Simulation summary

GaN (110) [F-43m] deposited on ScNiBi (110) [F-43m] was studied in r2SCAN+rVV10 with HSE06 band edges, where its valence band discontinuity ΔE_v (positive if higher in GaN) equals -2.31 eV and its conduction band discontinuity ΔE_c (positive if higher in GaN) equals 0.49 eV.
Within r²SCAN, a Be contact to β-Ga2O3 (010) is found to have an areal energy density of the interface of -1.92 J m⁻².
Within r2SCAN+rVV10 with HSE06 band edges, Pnma Sr2Sn(100) on Cmc21 Si2N2O(110) is found to have a valence band discontinuity ΔE_v (positive if higher in Sr2Sn) of 3.82 eV and a conduction band discontinuity ΔE_c (positive if higher in Sr2Sn) of -2.30 eV.
Within r²SCAN, WSi2 on GaSb(110) is found to have an areal energy density of the interface of 1.89 J m⁻².
Within r2SCAN+rVV10 with HSE06 band edges, monolayer TeO2 stacked on monolayer BiITe (remark: this method failed a lab check: barrier for holes) is found to have a valence band discontinuity ΔE_v (positive if higher in BiITe) of 0.840 eV.
Within r2SCAN+rVV10, Ni (111)/CdF2 (111) is found to have a vertical distance across the interface of 2.09 Å.
P-62m TaN(10-11) on Pm-3m HoTl(100) was studied in r2SCAN+rVV10, where its work of separation equals 3.30 J m⁻², its closest atomic contact across the interface equals 2.34 Å and its contact potential V_c equals 0.58 eV.
amorphous SiO2/predominantly crystalline HfO2 with an oxide layer of 50% gadolinium and 50% ytterbium was studied in r2SCAN with HSE06's opening (remark: a learned potential made the glass; 4f levels left out), where its calculated VBM-to-CBM gap of the slab equals 4.964 eV.